Computed values

* Sc3SiSe (P21/m), (001) surface, 15.1 Å film: LDA (remark: doubtful: it includes the strain energy of another functional's geometry) surface energy 1.1 J/m²
* alpha-Ti (No. 194), substitutional Ga dopant (Ga_Ti), 5.56% Ga doping: BLYP density of states within about 0.4 eV of the Fermi level 1.359 states/eV per atom
* orthorhombic Ru2Cl5I (No. 38), neutral Cl vacancy defect (v_Cl) (site 1 of 3), 32-site supercell: HSE06+D3(BJ) density of states within about 0.4 eV of the Fermi level 0.286 states/eV per atom
* InSbSnS (R3m), (11-20) surface, 9.5 Å film: HISS+SOC (remark: doubtful: it includes the strain energy of another functional's geometry) surface energy 0.2 J/m²
* (100) orthorhombic GeO2 surface (No. 62), 9.7 Å thick: revTPSS electron affinity 4.0 eV
* monoclinic Cd4Te3Se (No. 8): PET-OMat-S (machine-learned potential) volume 35 Å³ per atom
* PdPtTe3Se, neutral Se vacancy defect (v_Se) in a sheet, 24-atom cell, chemical potentials of the pure elements: r²SCAN (remark: doubtful: it includes the strain energy of another functional's geometry) formation energy 0.6 eV
* bcc Au, substitutional Ti dopant (Ti_Au), 1/32 substitution: GGA-PBEsol density of states within about 0.4 eV of the Fermi level 0.316 states/eV per atom
* (010) monoclinic BeK2O2 surface (No. 14), 11.5 Å thick: HSE calculated smallest direct gap 3.195 eV
* AuCuIn (I4/mmm): GGA-PBEsol volume 17 Å³ per atom
* HfTa3V8 (P3m1), Bi substituting for Ta (next to 4 Ta and 12 V), 11.1% Bi: HSE density of states within about 0.4 eV of the Fermi level 0.741 states/eV per atom
* Sc6IrCo5 (Cmmm), (010) surface, 6.6 Å film: BEEF-vdW density of states within about 0.2 eV of the Fermi level 1.079 states/eV per atom, spin polarisation near the Fermi level -43.06 %, largest spin moment on one atom 0.833 μB
* Sc2PtNiZn4 (Amm2): r²SCAN calculated band gap 0.0 eV
* MgScPd4Sn2 (R-3m): v2-sregTM density of states within about 0.2 eV of the Fermi level 0.437 states/eV per atom
* CaTlSCl (R3m): rev-vdW-DF2 volume 28 Å³ per atom
* Hf2Pt3Pd, (110) film, about 7 Å thick, with Au for the outermost Pd: v2-sregTM work function 4.5 eV